Computed values

hexagonal GeSiAs$_2$ (P6$_3$mc) by r2SCAN+rVV10 -> calculated smallest direct band-gap energy E$_g$,dir 1.43 eV